Calculated properties

Compound; Case; Functional; Remark; Initial-state O 1s core-level binding energy shift relative to the O average in the defect-free film [eV]; Initial-state contribution to the O 1s binding energy shift, referenced to the same atom with no defect present [eV]
amorphous indium-zinc oxide (1:1 In:Zn); "O atom (bonded to 1 In and 2 Zn; 3.44 Å from the defect) at an O vacancy (charge 0; the missing O was bonded to 1 In and 3 Zn; nearest metals In at 1.5 Å, Zn at 1.9 Å, Zn at 2.2 Å, Zn at 2.9 Å and Zn at 3.3 Å)"; r2SCAN meta-GGA; "not checked against measurements; a learned potential made the glass; with the core hole its sign may differ"; -0.51; -0.04
amorphous gallium-zinc oxide (1:1 Ga:Zn); "O atom (bonded to 2 Ga and 1 Zn; 3.51 Å from the defect) at an O vacancy with one H 2.8 Å away (charge -1; as H on metal; the missing O was bonded to 2 Ga and 1 Zn; the metals nearest to the vacant site are Ga at 1.5 Å, Zn at 1.9 Å, Ga at 2.1 Å, Zn at 3.3 Å and Ga at 3.4 Å)"; r2SCAN meta-GGA; "not checked against measurements; a learned potential made the glass; metals trap two of the electrons; without the cell's charged background, about 0.2 eV higher per unit of positive charge; with the core hole its sign may differ"; -0.69; -0.42
amorphous gallium-zinc oxide (5:1 Ga:Zn); "O atom (bonded to 2 Ga and 1 Zn; 3.45 Å from the defect) at interstitial H (charge +1; as a hydroxyl; nearest metals Ga at 2.5 Å, Ga at 2.6 Å, Ga at 3.1 Å, Ga at 3.4 Å and Ga at 3.5 Å)"; r2SCAN meta-GGA; "not checked against measurements; a learned potential made the glass; without the cell's charged background, about 0.2 eV higher per unit of positive charge; with the core hole its sign may differ"; -0.05; 0.07
amorphous indium-zinc oxide (1:2 In:Zn); "O atom (bonded to 1 In and 3 Zn; 3.43 Å from the defect) at an O vacancy with one H 2.4 Å away (charge -1; as H on metal; the missing O was bonded to 2 In and 2 Zn; the metals nearest to the vacant site are In at 1.8 Å, Zn at 2.2 Å, In at 2.4 Å, Zn at 2.4 Å and Zn at 3.5 Å)"; r2SCAN meta-GGA; "not checked against measurements; a learned potential made the glass; it may ionize in a larger cell; metals trap two of the electrons, and in HSE06 such forms are almost never as stable as charge +1; without the cell's charged background, about 0.2 eV higher per unit of positive charge; with the core hole its sign may differ"; -0.35; -0.04